Crystal  Space group  Case  Theory  Remark  Result
Mo  No. 229  P_i center, P2 partial pressure of 1 bar, provided no compound precipitates  RPBE on rescaled r²SCAN geometries  not checked against measurements  log₁₀ c_eq (dissolved P atoms per host atom, T = 100 °C) -45.7; log₁₀ c_eq (dissolved P atoms per host atom, T = 400 °C) -27.4; log₁₀ c_eq (dissolved P atoms per host atom, T = 800 °C) -18.9
an extra Ni atom in amorphous SiO2  -  mean over cells' lowest sites  DD-PBE0 on r²SCAN geometries  not checked against measurements; a learned potential made the glass  trap level E_t − E_v (+2/+1) 4.55 eV; trap level E_t − E_v (+1/-1) 7.44 eV
an adlayer of CHC on Si-terminated NiSi2(111)  -  1.15 nm² cell  r²SCAN+rVV10//rev-vdW-DF2  not checked against measurements; the surface itself rearranges; at best metastable in rev-vdW-DF2; lies above a mixture of thinner and denser layers in rev-vdW-DF2  ΔE_f per adsorbate at 11.3 nm^-2 vs. CH4(g) and H2(g), mean 4.26 eV
non-crystalline InGaZnO4  -  O atom (bonded to 1 In, 1 Ga and 1 Zn; 2.88 Å from the defect) at an O vacancy holding one H (charge +1; as H on metal; the missing O was bonded to 2 In, 1 Ga and 1 Zn; nearest metals Ga at 2.0 Å, In at 2.3 Å, Zn at 2.3 Å, In at 2.4 Å and Zn at 3.3 Å)  r²SCAN  not checked against measurements; a learned potential made the glass; without the cell's charged background, about 0.2 eV higher per unit of positive charge; with the core hole its sign may differ  initial-state O 1s binding energy relative to the average for oxygen in the defect-free film -0.42 eV; O 1s BE shift (initial state only, same atom, defective minus pristine) 0.25 eV
AgCl(100)  -  reaction Ag* + SMe2(g) → Ag(SMe2)* at a top Ag atom (originally bonded to 4 Cl), lateral cell area of 1.81 nm²  HSE06-D3(BJ)//r²SCAN+rVV10  not checked against measurements; the whole slab distorted, so it may not be the real surface  energy of reaction for ligand uptake -0.99 eV
wurtzite ZnO  -  V_O-N_O associate, charge +1, atom: O with 4 Zn at 1.89 to 2.02 Å, 3.2 Å from the defect  PBEsol ΔSCF on r²SCAN geometries  such values missed their lab check  O 1s core-level shift relative to the perfect crystal 0.60 eV
gaseous VO2Cl  -  name: chlorodioxovanadium  ωB97X-D3(BJ)  -  V–O distance (center to ligand) 1.563 Å; d(V–Cl) 2.181 Å; Cl–V–O angle 121 deg; O-V-O bond angle 110 deg
La6Pd13Zn4  No. 229  r2SCAN-optimized geometry  r²SCAN + Boltzmann transport with a constant mean free path  not checked against measurements  transverse orbital magnetoresistance ratio averaged over three axes for field times mean free path of 100 T nm 2.2 %; transverse orbital magnetoresistance ratio averaged over three axes for field times mean free path of 1000 T nm 56 %; ordinary (orbital) longitudinal magnetoresistance averaged over three axes at a field–mean-free-path product of 100 T nm 2.3 %; ordinary (orbital) longitudinal magnetoresistance averaged over three axes at a field–mean-free-path product of 1000 T nm 40 %
slab model of the orthorhombic Pca21 HfO2 (110) surface (free-standing, 8 cation layers)  -  clean slab at -3% equibiaxial strain, polar axis along [001]  r²SCAN+rVV10  not checked against measurements; it may have no barrier to the lower form; only metastable  interlayer spacing between cation layers 1 and 2 (numbered from the surface, averaged over both faces) 1.390 Å; interlayer spacing between cation layers 2 and 3 (numbered from the surface, averaged over both faces) 2.193 Å; interlayer spacing between cation layers 3 and 4 (numbered from the surface, averaged over both faces) 1.567 Å; interlayer spacing between cation layers 4 and 5 (numbered from the surface, averaged over both faces) 2.103 Å
the gas-phase dissociative ionization e⁻ + CH2=CMeCOOMe → CH3C(CH2)CO2⁺ (as loosely held pieces) + CH3 + 2 e⁻  -  parent molecule: methyl methacrylate  B2GP-PLYP-D3(BJ)//ωB97X-D3(BJ)  this method's mean absolute error is over its lab check's limit  thermochemical threshold at 0 K 12.63 eV
phosphorus adatom layer on the CoSi2(110) surface exposing both cobalt and silicon  -  simulation cell of 1.21 nm² in the surface plane  rev-vdW-DF2  -  eΦ at an adsorbate coverage of 9.9 per nm² 5.50 eV; average QTAIM (Bader) charge per adsorbate at 9.9 nm⁻² -0.41 e; eΦ at an adsorbate coverage of 12.4 per nm² 4.98 eV; average QTAIM (Bader) charge per adsorbate at 12.4 nm⁻² -0.33 e; eΦ at an adsorbate coverage of 14.8 per nm² 4.67 eV; average QTAIM (Bader) charge per adsorbate at 14.8 nm⁻² -0.25 e
Al0.75Sc0.25N (wurtzite), Ga content 8.33% of cation sites  -  (0001) film, in-plane biaxial strain 0%, a single quasi-random Al32Sc12Ga4N48 configuration  LDA  not checked against measurements  open-circuit longitudinal sound velocity along the c axis 8.85 km s⁻¹